Compound	Symmetry	System	Theory	N(E) within ~0.4 eV of E_F [states/eV per atom]
Y6Pt13Ga4	Im-3m	Ir substituting for Pt (6-fold site), 1 in 26	r2SCAN+SOC	0.301